DFT results

SevenNet-l3i5 (machine-learned potential) gives NiZr₆Se₂ (P-62m, No. 189) a bulk modulus of 98 GPa. r2SCAN+rVV10 predicts that Hg₂Sn₄S₃Te₃ (Pm, No. 6) (pressurized to 3 GPa) has a mean electron mass of 0.17 electron masses. rev-vdW-DF2 predicts that WSI₄ (P-1, No. 2) has a median energy of the optical transitions of 1.808 eV. PET-OMat-S (machine-learned potential) predicts that AlAg₂CaSe₄ (I222, No. 23) has a volume of 24.3 Å³ per atom. r²SCAN predicts that TiTaSi₃C₅ (Cm, No. 8) (+2% [001] uniaxial strain) has a longest distance from Ta to its first shell of neighbours of 2.095 Å and a mean transverse strain of -0.419 %. rVV10 gives C14H12N2Se4 (P-1) (at 2 GPa) a volume of 10.7 Å³ per atom. vdW-DF-C09 predicts that SnPbAl₂Rb₂ (P4mm, No. 99) (sheared by +6.75% between the [110] and [001] axes) (remark: doubtful) has a density of states within about 0.2 eV of the Fermi level of 0.176 states/eV per atom. GGA-PBEsol gives BiTiBa₂Se₆ (R-3, No. 148) a volume of 28.1 Å³ per atom. GGA-PBEsol gives InAl3B2N6 (P3m1) (at 10 GPa) a hole mass (harmonic mean over directions) of 0.986 m_e. GGA-PBEsol gives Bi2RuTiO6 (C2/m) a density of states within about 0.2 eV of the Fermi level of 0.387 states/eV per atom. BEEF-vdW gives ordered Hg₀.₅Zn₀.₅Se (Cm, No. 8) (-1.5% [11-20] uniaxial strain) a volume of 27.6 Å³ per atom. r²SCAN gives NbSrPS₂ (P4/mmm, No. 123) a density of 4.007 g/cm³, a mean distance to the nearest neighbour of 2.624 Å, a lattice constant a of 4.841 Å, a lattice constant c of 4.874 Å and a mean distance from the S site to its 2 nearest neighbours of 2.421 Å. r²SCAN predicts that ordered Ti₀.₇₅Hf₀.₂₅C (Cmmm, No. 65) ((001)-plane biaxial strain: -2%) has a lattice constant a of 6.119 Å, a lattice constant b of 8.654 Å, a lattice constant c of 3.161 Å, a density of 7.344 g/cm³, a mean distance to the nearest neighbour of 2.153 Å and a shortest distance from C to its first shell of neighbours of 2.121 Å. HSE06+D3 gives C4H8N2O2S (P-1) a computed band gap of 3.56 eV. r2SCAN+SOC predicts that ZrSc₄N₅ (I4/m, No. 87) ((100)-plane biaxial strain: +0.5%) has a density of states within about 0.2 eV of the Fermi level of 0.144 states/eV per atom. PET-OMat-S (machine-learned potential) gives Ba6AlSbAs (P-6) (remark: without LO-TO splitting) a top optical phonon of 175 cm⁻¹.